With HSE06 ΔSCF on r²SCAN geometries, we obtain for a metal with a share of the trapped electrons at an O vacancy holding one H (charge -1; with two electrons trapped on metals) in a-In-Ga-O (cation ratio In:Ga = 1:2) (remark: not checked against measurements; a learned potential made the glass; some sites may ionize in a larger cell; some sites aren't minima in HSE06; some sites include a lasting rearrangement of the glass; most sites are probably less stable than at charge +1) a 1-standard-deviation spread of the In 3d XPS chemical shift over the 28 sites at which that atom is indium of 0.29 eV.

Calculations on the nearest metal to an H on metal at an O vacancy holding one H (charge -1; with two electrons trapped on metals) in amorphous In-Ga-Zn-O (In:Ga:Zn = 4:1:1) with r²SCAN ΔSCF (remark: not checked against measurements; a learned potential made the glass; most sites may ionize in a larger cell; some sites aren't minima in HSE06; some sites include a lasting rearrangement of the glass; most sites are probably less stable than at charge +1) yield a 1-standard-deviation spread of the In 3d XPS chemical shift over the 13 sites at which that atom is indium of 0.16 eV.